Relaxed structures from a DFT study of these cases:
- Ti on Si's site with added H near the interface of HfO2/SiO2 on Si0.75Ge0.25(001) strained to Si
- Ti on Si's site near the interface of HfO2/SiO2 on Si0.75Ge0.25(001) strained to Si

They can include metastable forms and reference structures, such as a clean host or a free molecule. Learned potentials proposed many of the starting structures, and made any amorphous part.

A periodic cell (Ge22H4Hf33O130Si99Ti, charge -1, net moment 1 μB), relaxed in r2SCAN:
289
Lattice="10.8885 0 0 0 10.8885 0 1.0626 -0.3853 38.1647" pbc="T T T"
O 2.838 2.772 0.048
O 8.31 8.138 0.099
Si 4.042 3.871 0.214
Si 9.472 9.277 0.195
Si 1.594 1.754 0.323
Si 1.998 7.067 0.292
Si 4.071 9.393 0.27
Si 7.204 6.987 0.399
Si 7.502 1.806 0.48
Si 9.142 3.575 0.477
Ge 2.829 0.062 1.531
Si 0.243 8.147 1.487
Si 8.512 0.056 1.627
Si 5.673 2.782 1.584
Si 3.067 5.512 1.631
Ge 5.588 8.189 1.624
Ge 8.305 5.396 1.724
Ge 0.069 2.762 1.758
Si 4.3 1.389 2.92
Ge 1.559 4.218 2.993
Si 9.811 6.799 2.951
Si 1.518 9.528 2.957
Ge 7.021 9.62 2.965
Si 6.908 4.09 3.113
Si 4.334 6.811 3.101
Si 9.766 1.297 3.164
Ge 2.941 2.744 4.345
Ge 8.408 8.167 4.34
Si 5.617 0.06 4.357
Si 8.337 2.717 4.407
Si 0.203 5.519 4.425
Si 2.908 8.205 4.356
Si 0.259 -0.042 4.458
Si 5.649 5.468 4.495
Si 4.282 9.569 5.736
Si 1.595 1.373 5.78
Si 6.983 1.372 5.753
Si 4.258 4.114 5.783
Si 9.72 4.105 5.75
Si 7.042 6.824 5.795
Si 1.566 6.863 5.753
Si 9.747 9.524 5.772
Ge 8.369 0.006 7.142
Si 0.203 2.741 7.106
Ge 5.615 2.724 7.139
Si 5.656 8.205 7.101
Si 2.963 0.046 7.153
Ge 2.904 5.494 7.165
Si 8.411 5.481 7.159
Ge 11.073 8.155 7.179
Si 9.777 1.383 8.507
Si 1.504 4.106 8.512
Ge 7.005 4.132 8.529
Si 4.322 6.875 8.508
Si 7.006 9.499 8.52
Si 4.29 1.368 8.569
Si 9.722 6.803 8.606
Ge 1.574 9.577 8.555
Si 2.911 2.803 9.842
Si 5.7 -0.012 9.874
Si 11.058 0.019 9.937
Ge 8.386 2.7 9.913
Si 5.627 5.522 9.885
Si 11.088 5.448 9.963
Ge 2.969 8.191 9.979
Si 8.356 8.184 9.956
Si 1.592 1.407 11.166
Si 4.24 4.195 11.204
Si 7.042 1.276 11.282
Si 9.69 4.108 11.301
Si 6.982 6.815 11.302
Si 4.389 9.589 11.307
Si 1.551 6.82 11.351
Si 9.696 9.553 11.374
Ge 3.047 0.174 12.584
Ge 11.062 2.66 12.559
Ti 5.642 2.748 12.73
Ge 8.305 5.441 12.739
Si 2.987 5.521 12.685
Si 11.094 8.198 12.72
Si 8.316 0 12.802
Ge 5.683 8.186 12.758
Ge 1.609 4.045 13.889
Si 1.678 9.628 13.894
Si 9.75 1.334 14.077
Si 9.739 6.824 14.111
Si 4.25 6.866 14.183
Si 4.345 1.3 14.325
Si 7.019 4.115 14.349
Ge 7.029 9.535 14.355
Si 0.521 0.184 15.32
Si 2.607 2.456 15.302
Si 10.989 5.212 15.255
Si 8.791 3.016 15.398
Si 3.241 8.692 15.367
Si 5.884 5.807 15.514
Si 5.034 10.299 15.514
Si 8.256 7.873 15.647
O 1.435 1.44 15.846
O 9.967 4.07 15.912
O 6.992 6.91 16.01
H 0.877 5.87 16.333
O 3.019 3.334 16.617
O 8.261 2.2 16.729
O 11.172 10.204 16.71
O 2.433 8.57 16.838
O 5.104 5.448 16.916
H 5.317 10.603 16.949
O 8.932 8.121 17.141
Si 1.268 9.338 17.68
O 6.479 3.559 18.06
Si 7.87 2.736 18.194
Si 2.588 3.397 18.161
O 10.032 5.93 18.175
O 1.069 3.992 18.314
Si 5.313 4.66 18.29
Si 9.786 7.52 18.379
O 11.215 8.27 18.46
O 9.211 3.502 18.745
O 2.691 1.918 18.789
O 3.835 4.221 18.833
Si 10.498 4.519 18.835
O 1.986 10.266 18.81
O 7.445 1.523 19.158
O 5.954 5.572 19.476
Si 2.064 0.742 19.673
O 8.984 7.733 19.814
O 11.443 1.244 20.043
O 6.655 10.076 20.155
Si 7.522 0.551 20.424
O 10.717 4.795 20.412
O 9.113 0.245 20.626
O 2.908 0.547 21.042
Si 6.371 5.179 20.985
Si 10.387 1.02 21.214
O 7.812 4.529 21.288
Si 9.179 7.982 21.402
Hf 5.986 8.79 21.464
O 5.268 4.143 21.611
O 6.359 6.651 21.695
O 7.062 1.21 21.82
O 3.235 5.747 21.832
O 10.34 8.951 21.777
Hf 9.707 4.458 21.994
O 10.033 2.409 22.06
O 4.138 8.221 22.067
O 7.833 8.56 22.228
O 2.83 3.13 22.33
O 9.311 6.578 22.269
O 1.536 7.69 22.318
Si 3.869 4.352 22.354
O 11.048 0.275 22.5
Si 2.997 7.174 22.539
O 5.384 10.262 22.739
Hf 3.129 1.019 22.94
O 11.277 4.804 23.321
Hf 0.681 9.227 23.294
Hf 7.564 6.62 23.501
O 2.574 9.944 23.462
Hf 6.564 0.836 23.697
O 4.885 1.941 23.745
O 1.582 1.801 23.906
O 3.823 4.583 24.015
O 6.453 4.99 23.99
Hf 10.424 1.53 24.113
O 8.844 4.855 24.13
O 8.398 1.971 24.171
O 3.327 7.189 24.215
O 5.863 7.596 24.224
Hf 1.831 3.815 24.34
Hf 4.429 9.176 24.286
O 11.448 7.82 24.829
Hf 10.414 6.026 24.896
O 10.617 10.592 24.895
O 8.712 7.444 24.957
Hf 5.023 5.905 25.15
O 6.208 10.131 25.055
O 3.706 0.321 25.227
Hf 7.491 3.593 25.175
O 10.985 3.056 25.423
O 1.362 5.468 25.637
O 6.566 1.656 25.708
Hf 4.526 2.183 25.877
O 2.703 2.998 26.067
O 5.573 3.994 26.1
Hf 2.142 7.304 26.173
O 3.701 8.757 26.194
O 6.684 6.256 26.491
O 3.743 6.007 26.673
O 8.588 9.758 26.688
O 9.774 5.984 26.773
Hf 6.803 -0.257 26.917
Hf 8.281 7.573 26.946
Hf 10.507 10.406 26.949
O 1.441 0.76 27.009
O 1.266 9.106 27.031
O 7.982 3.743 27.069
Hf 3.007 10.46 27.064
O 9.91 1.437 27.197
Hf 0.925 2.7 27.318
O 4.678 0.879 27.515
O 6.475 8.804 27.715
Hf 6.495 4.9 28.054
O 1.933 6.893 28.235
O 9.957 7.933 28.183
O 7.253 1.119 28.352
O 10.376 3.899 28.36
Hf 8.863 2.482 28.537
O 2.224 3.779 28.48
O 4.887 3.659 28.622
Hf 3.365 5.457 28.655
O 8.008 6.157 28.712
Hf 9.94 5.84 28.91
O 5.209 6.375 29.009
O 2.756 9.708 29.028
O 10.604 10.321 29.033
Hf 0.818 8.497 29.137
Hf 5.583 1.867 29.362
O 0.91 1.852 29.503
Hf 5.747 8.315 29.546
O 7.284 3.454 29.562
O 5.397 10.472 29.82
O 3.713 1.493 30.051
O 11.055 6.92 30.271
O 9.266 1.869 30.431
Hf 2.342 2.955 30.358
O 2.889 5.097 30.541
O 7.366 8.189 30.518
Hf 10.885 0.475 30.742
Hf 3.593 10.35 30.679
O 9.521 4.654 30.887
O 4.385 8.455 31.043
O 0.9 9.346 31.045
O 5.833 2.492 31.391
Hf 7.913 3.23 31.552
O 1.931 0.84 31.754
O 1.035 3.671 31.806
Si 10.557 4.488 32.107
Si 7.694 8.387 32.089
O 3.481 3.361 32.227
O 7.054 4.918 32.216
Hf 11.147 7.852 32.3
O 9.862 0.078 32.43
O 2.374 7.195 32.413
O 9.154 7.824 32.352
O 7.445 9.935 32.457
Hf 2.493 5.167 32.618
Si 4.815 2.584 32.667
O 7.784 1.686 32.774
O 11.215 5.796 32.777
O 6.48 7.576 32.903
O 3.193 9.82 32.853
O 4.246 1.096 33.028
Si 8.388 0.229 33.073
Si 2.731 0.459 33.144
O 4.705 5.927 33.089
Hf 4.034 7.934 33.116
O 9.729 3.571 33.2
Si 6.355 5.922 33.238
O 5.428 3.305 33.993
O 11.177 8.714 34.081
O 1.905 0.765 34.458
O 2.422 5.177 34.575
O 7.168 5.823 34.647
O 8.237 0.046 34.693
Si 9.956 3.419 34.866
O 3.394 7.59 34.966
O 11.487 2.871 35.187
O 8.762 2.489 35.393
O 9.618 4.9 35.4
O 9.24 7.456 35.375
O 3.467 2.532 35.455
Si 5.095 2.787 35.525
Si 10.737 8.128 35.514
Si 1.936 1.951 35.578
Si 8.47 6.048 35.608
Si 2.418 6.428 35.599
Si 7.783 1.221 35.707
O 6.17 1.549 35.654
O 11.797 6.957 35.86
O 5.431 3.79 36.762
O 10.803 9.205 36.754
O 1.843 1.265 37.036
O 2.827 5.858 37.063
O 7.858 5.975 37.105
O 8.117 0.756 37.202
H 5.784 9.576 37.223
H 10.697 3.619 37.317
O 4.022 7.907 37.949

A periodic cell (Ge22H4Hf33O130Si99Ti), relaxed in r2SCAN:
289
Lattice="10.8885 0 0 0 10.8885 0 1.0626 -0.3853 38.1647" pbc="T T T"
O 2.837 2.776 0.072
O 8.307 8.144 0.121
Si 4.043 3.874 0.214
Si 9.472 9.28 0.193
Si 1.591 1.758 0.323
Si 1.996 7.067 0.288
Si 4.068 9.398 0.271
Si 7.202 6.988 0.397
Si 7.502 1.811 0.478
Si 9.143 3.581 0.477
Ge 2.826 0.066 1.532
Si 0.241 8.149 1.488
Si 8.513 0.061 1.627
Si 5.674 2.785 1.589
Si 3.067 5.516 1.631
Ge 5.585 8.19 1.623
Ge 8.302 5.398 1.726
Ge 0.064 2.764 1.759
Si 4.296 1.39 2.921
Ge 1.555 4.222 2.989
Si 9.808 6.801 2.95
Si 1.516 9.53 2.957
Ge 7.018 9.624 2.959
Si 6.908 4.096 3.116
Si 4.332 6.816 3.101
Si 9.763 1.301 3.166
Ge 2.934 2.747 4.343
Ge 8.404 8.171 4.336
Si 5.614 0.059 4.357
Si 8.336 2.721 4.41
Si 0.2 5.521 4.424
Si 2.905 8.209 4.356
Si 0.256 -0.039 4.458
Si 5.646 5.475 4.497
Si 6.979 1.373 5.748
Si 4.28 9.568 5.739
Si 1.591 1.375 5.781
Si 4.253 4.117 5.778
Si 9.721 4.107 5.753
Si 7.041 6.831 5.797
Si 1.563 6.865 5.75
Si 9.744 9.526 5.769
Ge 8.363 0.009 7.137
Si 0.2 2.743 7.114
Ge 5.61 2.725 7.131
Si 5.653 8.206 7.112
Si 2.96 0.048 7.152
Ge 2.902 5.496 7.159
Si 8.41 5.485 7.158
Ge 11.068 8.156 7.174
Si 9.766 1.379 8.509
Si 1.506 4.113 8.513
Ge 6.996 4.134 8.521
Si 4.314 6.87 8.512
Si 7.008 9.508 8.525
Ge 1.569 9.577 8.547
Si 4.288 1.376 8.566
Si 9.72 6.806 8.603
Si 2.905 2.797 9.846
Si 5.684 -0.01 9.879
Si 11.052 0.016 9.932
Ge 8.386 2.72 9.913
Si 5.635 5.524 9.892
Si 11.087 5.451 9.958
Ge 2.962 8.192 9.972
Si 8.356 8.186 9.953
Si 1.579 1.405 11.161
Si 4.217 4.215 11.213
Si 7.079 1.245 11.279
Si 9.697 4.114 11.303
Si 1.549 6.822 11.341
Si 6.984 6.823 11.302
Si 4.384 9.578 11.305
Si 9.701 9.547 11.366
Ge 3.029 0.162 12.565
Ge 11.056 2.657 12.56
Ti 5.636 2.727 12.678
Si 2.969 5.535 12.71
Ge 8.311 5.45 12.731
Si 11.097 8.193 12.714
Si 8.334 -0.026 12.825
Ge 5.68 8.186 12.761
Ge 1.582 4.054 13.895
Si 1.675 9.621 13.895
Si 9.763 1.323 14.084
Si 9.741 6.832 14.111
Si 4.244 6.885 14.195
Si 4.345 1.308 14.293
Si 6.988 4.092 14.303
Ge 7.029 9.516 14.367
Si 0.533 0.176 15.325
Si 2.613 2.485 15.292
Si 10.96 5.211 15.26
Si 8.762 2.984 15.385
Si 3.24 8.713 15.379
Si 5.856 5.787 15.508
Si 5.045 10.32 15.505
Si 8.258 7.851 15.656
O 1.487 1.414 15.813
O 9.904 4.079 15.868
O 7.022 6.837 15.97
H 0.85 5.849 16.345
O 3.027 3.332 16.613
O 8.224 2.189 16.712
O 11.176 10.209 16.71
O 2.436 8.586 16.839
O 5.097 5.433 16.909
H 5.319 10.68 16.927
O 8.919 8.103 17.143
Si 1.265 9.342 17.696
O 6.473 3.555 18.041
Si 7.858 2.725 18.194
Si 2.583 3.39 18.164
O 10.028 5.918 18.167
O 1.061 3.985 18.288
Si 5.311 4.653 18.298
Si 9.78 7.505 18.389
O 11.211 8.258 18.44
O 9.212 3.487 18.708
O 2.683 1.906 18.772
O 3.828 4.218 18.828
Si 10.493 4.507 18.84
O 1.978 10.265 18.819
O 7.43 1.515 19.151
O 5.956 5.569 19.469
Si 2.063 0.745 19.689
O 8.982 7.728 19.812
O 11.444 1.25 20.049
O 6.653 10.07 20.151
Si 7.519 0.544 20.426
O 10.715 4.774 20.409
O 9.115 0.25 20.604
O 2.917 0.55 21.043
Si 6.38 5.181 20.985
Si 10.381 1.021 21.218
O 7.82 4.522 21.264
Si 9.182 7.984 21.405
Hf 5.987 8.795 21.48
O 5.273 4.147 21.605
O 6.373 6.655 21.686
O 7.067 1.204 21.821
O 3.239 5.745 21.829
O 10.354 8.947 21.756
Hf 9.705 4.456 22.006
O 4.138 8.219 22.049
O 10.028 2.41 22.058
O 7.842 8.569 22.231
O 2.841 3.127 22.328
O 9.31 6.576 22.262
O 1.538 7.687 22.315
Si 3.875 4.353 22.356
O 11.034 0.271 22.502
Si 3.001 7.173 22.535
O 5.377 10.27 22.743
Hf 3.139 1.02 22.952
O 11.282 4.805 23.318
Hf 0.682 9.223 23.291
Hf 7.569 6.629 23.508
O 2.573 9.943 23.457
Hf 6.568 0.838 23.705
O 4.892 1.947 23.75
O 1.582 1.8 23.899
O 3.827 4.587 24.014
O 6.458 4.997 23.985
Hf 10.425 1.527 24.121
O 8.849 4.855 24.123
O 8.4 1.973 24.17
O 3.333 7.194 24.211
O 5.866 7.605 24.213
Hf 1.834 3.815 24.34
Hf 4.426 9.182 24.293
O 11.452 7.817 24.826
Hf 10.419 6.023 24.901
O 10.622 10.589 24.897
O 8.72 7.446 24.958
Hf 5.026 5.909 25.148
O 6.21 10.134 25.057
O 3.707 0.323 25.222
Hf 7.492 3.595 25.177
O 10.989 3.059 25.422
O 1.368 5.467 25.636
O 6.571 1.658 25.712
Hf 4.53 2.186 25.884
O 2.706 2.997 26.065
O 5.576 3.998 26.094
Hf 2.145 7.304 26.174
O 3.704 8.759 26.195
O 6.689 6.257 26.486
O 3.748 6.01 26.672
O 8.59 9.758 26.689
O 9.778 5.982 26.775
Hf 6.805 -0.259 26.922
O 1.443 0.761 27.01
Hf 8.285 7.574 26.951
O 1.268 9.106 27.032
Hf 10.509 10.407 26.952
O 7.985 3.744 27.069
Hf 3.008 10.461 27.067
O 9.912 1.439 27.195
Hf 0.926 2.701 27.32
O 4.68 0.875 27.515
O 6.481 8.8 27.718
Hf 6.497 4.901 28.054
O 1.933 6.89 28.235
O 9.96 7.932 28.185
O 7.255 1.118 28.355
O 10.378 3.899 28.363
Hf 8.865 2.481 28.538
O 2.228 3.777 28.481
O 4.891 3.654 28.615
Hf 3.366 5.457 28.655
O 8.01 6.158 28.712
Hf 9.942 5.839 28.913
O 5.212 6.373 29.01
O 2.757 9.707 29.028
O 10.606 10.32 29.035
Hf 0.821 8.498 29.139
Hf 5.585 1.866 29.363
O 0.911 1.852 29.506
Hf 5.752 8.312 29.549
O 7.286 3.455 29.563
O 5.397 10.468 29.819
O 3.716 1.492 30.055
O 11.057 6.921 30.275
O 9.265 1.868 30.434
Hf 2.344 2.953 30.359
O 2.892 5.097 30.541
O 7.37 8.189 30.524
Hf 10.886 0.475 30.744
Hf 3.595 10.347 30.679
O 9.523 4.654 30.892
O 4.388 8.454 31.047
O 0.905 9.347 31.047
O 5.836 2.49 31.395
Hf 7.914 3.229 31.552
O 1.933 0.842 31.759
O 1.038 3.673 31.809
Si 10.56 4.489 32.11
Si 7.695 8.389 32.094
O 3.485 3.363 32.23
O 7.057 4.916 32.223
Hf 11.148 7.853 32.298
O 9.865 0.078 32.434
O 2.376 7.196 32.417
O 9.156 7.827 32.362
O 7.445 9.937 32.464
Hf 2.497 5.168 32.616
Si 4.817 2.585 32.669
O 7.788 1.69 32.785
O 11.217 5.797 32.781
O 6.482 7.576 32.908
O 3.197 9.822 32.857
O 4.249 1.101 33.04
Si 8.391 0.231 33.075
Si 2.735 0.46 33.146
O 4.707 5.927 33.094
Hf 4.038 7.935 33.115
O 9.735 3.572 33.206
Si 6.357 5.923 33.24
O 5.429 3.307 33.998
O 11.184 8.71 34.086
O 1.909 0.767 34.463
O 2.42 5.175 34.578
O 8.242 0.047 34.699
O 7.169 5.824 34.653
Si 9.959 3.421 34.868
O 3.398 7.59 34.972
O 11.488 2.872 35.202
O 8.768 2.492 35.408
O 9.621 4.9 35.41
O 9.243 7.457 35.39
O 3.47 2.533 35.474
Si 5.097 2.788 35.525
Si 10.742 8.126 35.515
Si 1.938 1.953 35.579
Si 8.473 6.048 35.607
Si 2.421 6.428 35.596
Si 7.786 1.224 35.706
O 6.174 1.553 35.665
O 11.802 6.96 35.879
O 5.432 3.789 36.77
O 10.803 9.205 36.76
O 1.844 1.267 37.043
O 2.833 5.856 37.065
O 7.861 5.974 37.11
O 8.114 0.758 37.209
H 5.784 9.585 37.229
H 10.709 3.635 37.328
O 4.016 7.913 37.961

A periodic cell (Ge22H4Hf33O130Si99Ti), relaxed in r2SCAN:
289
Lattice="10.8885 0 0 0 10.8885 0 1.0626 -0.3853 38.1647" pbc="T T T"
O 2.816 2.743 0.081
O 8.286 8.108 0.132
Si 4.023 3.838 0.225
Si 9.452 9.244 0.204
Si 1.569 1.724 0.321
Si 1.972 7.027 0.289
Si 4.044 9.359 0.274
Si 7.179 6.953 0.4
Si 7.479 1.772 0.481
Si 9.116 3.54 0.483
Ge 2.797 0.026 1.529
Si 0.216 8.104 1.494
Si 8.487 0.02 1.635
Si 5.649 2.739 1.597
Si 3.04 5.478 1.639
Ge 5.558 8.148 1.626
Ge 8.27 5.354 1.728
Ge 10.926 2.72 1.761
Si 4.264 1.343 2.922
Si 9.777 6.753 2.949
Ge 1.526 4.178 2.99
Si 1.491 9.489 2.96
Ge 6.99 9.581 2.963
Si 6.881 4.051 3.126
Si 4.306 6.776 3.109
Si 9.739 1.26 3.174
Ge 2.902 2.699 4.343
Ge 8.368 8.118 4.335
Si 5.577 0.009 4.358
Si 8.308 2.674 4.421
Si 0.162 5.468 4.423
Si 2.878 8.17 4.364
Si 5.614 5.428 4.506
Si 0.232 10.804 4.465
Si 6.938 1.323 5.746
Si 1.524 6.817 5.738
Si 1.566 1.333 5.793
Si 4.218 4.063 5.78
Si 9.69 4.061 5.767
Si 7.012 6.78 5.807
Si 4.255 9.522 5.756
Si 9.709 9.472 5.759
Ge 8.321 -0.05 7.121
Ge 5.59 2.689 7.141
Si 11.045 2.679 7.13
Ge 2.859 5.446 7.147
Si 5.611 8.139 7.13
Si 2.938 0.008 7.171
Si 8.37 5.429 7.173
Ge 11.029 8.101 7.162
Si 9.692 1.322 8.505
Si 1.444 4.091 8.51
Si 4.272 6.785 8.519
Si 7.003 9.424 8.523
Ge 1.531 9.527 8.519
Si 4.28 1.341 8.587
Ge 6.964 4.082 8.554
Si 9.688 6.756 8.599
Si 5.728 -0.07 9.895
Si 10.994 -0.051 9.879
Ge 8.303 2.613 9.94
Si 2.87 2.813 9.854
Si 5.55 5.423 9.922
Ge 2.91 8.134 9.93
Si 11.019 5.394 9.981
Si 8.321 8.1 9.98
Si 1.512 1.341 11.091
Si 9.609 4.035 11.309
Si 6.92 6.723 11.312
Si 1.524 6.763 11.319
Si 4.335 9.512 11.261
Si 9.667 9.505 11.349
Si 6.964 1.312 11.446
Si 4.295 4.098 11.398
Ti 4.464 1.57 11.576
Ge 11.069 2.648 12.534
Ge 2.862 0.011 12.583
Si 2.966 5.559 12.721
Si 10.995 8.064 12.668
Ge 5.69 8.184 12.74
Si 8.374 -0.038 12.82
Ge 8.088 5.21 12.766
Ge 1.577 4.054 13.883
Si 1.566 9.475 13.882
Si 9.605 6.693 14.029
Si 9.817 1.339 14.096
Si 4.94 1.956 14.064
Si 4.261 6.947 14.209
Ge 7.045 9.525 14.341
Si 6.715 3.8 14.421
Si 2.901 2.58 15.142
Si 10.883 5.158 15.215
Si 0.693 0.239 15.257
Si 3.339 8.911 15.318
Si 5.144 10.683 15.292
O 1.965 1.257 15.448
Si 8.686 2.917 15.409
Si 5.802 5.721 15.52
Si 8.226 7.786 15.608
O 9.804 4.061 15.843
O 7.041 6.713 15.921
H 0.758 5.842 16.282
O 3.043 3.34 16.576
O 11.35 10.445 16.739
H 5.403 -0.015 16.754
O 8.267 2.103 16.772
O 2.587 8.798 16.81
O 5.039 5.484 16.947
O 8.924 8.068 17.076
Si 1.359 9.447 17.676
O 6.491 3.585 17.954
Si 2.594 3.368 18.12
Si 7.863 2.745 18.2
O 10.095 5.942 18.161
O 1.072 3.968 18.254
Si 5.306 4.645 18.292
Si 9.836 7.533 18.317
O 11.258 8.305 18.264
O 2.674 1.87 18.702
O 9.21 3.531 18.698
O 3.839 4.165 18.828
Si 10.519 4.517 18.824
O 1.998 10.24 18.933
O 7.391 1.61 19.227
O 5.965 5.533 19.474
Si 2.093 0.768 19.713
O 9.069 7.785 19.758
O 0.594 1.296 20.076
O 6.667 10.113 20.159
Si 7.535 0.583 20.448
O 10.75 4.766 20.395
O 9.138 0.296 20.573
Si 6.389 5.186 20.995
O 2.968 0.623 21.059
Si 10.398 1.053 21.222
O 7.835 4.543 21.286
Si 9.22 8.01 21.362
Hf 6.003 8.827 21.477
O 5.289 4.155 21.629
O 6.378 6.674 21.67
O 10.381 8.976 21.745
O 3.266 5.773 21.831
O 7.115 1.209 21.866
Hf 9.735 4.483 21.997
O 10.037 2.434 22.072
O 4.152 8.251 22.051
O 9.334 6.6 22.22
O 7.87 8.581 22.185
O 1.555 7.708 22.319
O 2.849 3.161 22.357
Si 3.891 4.38 22.372
O 11.035 0.294 22.508
Si 3.02 7.2 22.535
O 5.4 10.293 22.755
Hf 3.16 1.052 22.976
O 11.302 4.833 23.319
Hf 0.697 9.247 23.29
Hf 7.594 6.65 23.477
O 2.587 9.971 23.458
Hf 6.583 0.857 23.735
O 4.913 1.978 23.771
O 1.589 1.821 23.91
O 3.841 4.623 24.027
O 6.479 5.029 23.984
Hf 10.435 1.55 24.126
O 8.868 4.882 24.111
O 8.413 1.999 24.192
O 3.353 7.223 24.212
O 5.891 7.631 24.197
Hf 1.85 3.838 24.346
Hf 4.442 9.202 24.291
O 11.467 7.838 24.826
Hf 10.435 6.044 24.902
O 8.731 7.461 24.947
O 10.632 10.608 24.899
Hf 5.05 5.943 25.147
O 6.22 10.149 25.074
O 3.72 0.35 25.228
Hf 7.511 3.624 25.176
O 10.998 3.087 25.427
O 1.382 5.49 25.642
O 6.587 1.678 25.736
Hf 4.55 2.212 25.907
O 2.72 3.016 26.07
O 5.596 4.025 26.09
Hf 2.161 7.325 26.174
O 3.72 8.781 26.197
O 6.701 6.279 26.491
O 3.765 6.032 26.672
O 8.601 9.77 26.693
O 9.784 5.996 26.772
Hf 6.815 -0.248 26.938
Hf 8.297 7.588 26.944
O 1.453 0.777 27.01
O 1.279 9.121 27.034
Hf 10.521 10.422 26.95
O 7.999 3.761 27.072
Hf 3.019 10.478 27.069
O 9.922 1.455 27.197
Hf 0.933 2.716 27.318
O 4.694 0.881 27.525
O 6.495 8.807 27.726
Hf 6.506 4.912 28.05
O 1.946 6.905 28.236
O 9.97 7.941 28.187
O 7.27 1.126 28.369
O 10.388 3.913 28.367
Hf 8.874 2.495 28.541
O 2.236 3.786 28.482
O 4.902 3.649 28.594
Hf 3.371 5.467 28.648
O 8.017 6.169 28.712
Hf 9.947 5.852 28.914
O 5.218 6.374 29.013
O 2.764 9.72 29.032
O 10.615 10.331 29.035
Hf 0.828 8.508 29.141
Hf 5.595 1.875 29.366
O 0.916 1.861 29.507
O 7.289 3.464 29.565
Hf 5.758 8.313 29.55
O 5.408 10.471 29.822
O 3.725 1.5 30.058
O 11.063 6.929 30.277
O 9.273 1.88 30.437
Hf 2.35 2.959 30.358
O 2.906 5.101 30.539
O 7.372 8.18 30.529
Hf 10.891 0.484 30.744
Hf 3.607 10.354 30.68
O 9.522 4.662 30.896
O 4.393 8.457 31.05
O 0.903 9.353 31.05
O 5.838 2.5 31.399
Hf 7.918 3.235 31.554
O 1.937 0.846 31.756
O 1.041 3.682 31.804
Si 10.561 4.494 32.112
Si 7.695 8.389 32.097
O 3.484 3.366 32.233
O 7.057 4.92 32.224
Hf 11.147 7.858 32.299
O 9.866 0.08 32.431
O 2.375 7.203 32.417
O 9.155 7.83 32.368
O 7.444 9.94 32.456
Hf 2.497 5.173 32.609
Si 4.817 2.589 32.671
O 7.79 1.692 32.784
O 11.217 5.802 32.783
O 6.482 7.58 32.916
O 3.199 9.824 32.859
O 4.25 1.103 33.041
Si 8.391 0.231 33.069
Si 2.735 0.462 33.144
O 4.705 5.93 33.09
Hf 4.036 7.938 33.119
O 9.738 3.571 33.207
Si 6.354 5.925 33.239
O 5.422 3.307 34.007
O 11.178 8.705 34.095
O 1.903 0.763 34.458
O 2.42 5.164 34.571
O 8.241 0.039 34.692
O 7.161 5.817 34.654
Si 9.955 3.412 34.868
O 3.396 7.577 34.976
O 11.484 2.866 35.206
O 8.766 2.48 35.409
O 9.614 4.889 35.414
O 9.236 7.443 35.396
O 3.465 2.52 35.481
Si 5.091 2.776 35.529
Si 10.736 8.111 35.519
Si 1.931 1.943 35.578
Si 8.464 6.034 35.608
Si 2.417 6.413 35.593
Si 7.782 1.212 35.702
O 6.17 1.542 35.66
O 11.799 6.946 35.877
O 5.421 3.764 36.787
O 10.79 9.179 36.775
O 1.828 1.247 37.038
O 2.818 5.825 37.061
O 7.845 5.951 37.108
O 8.103 0.735 37.203
H 5.763 9.545 37.234
H 10.68 3.594 37.332
O 3.991 7.877 37.967
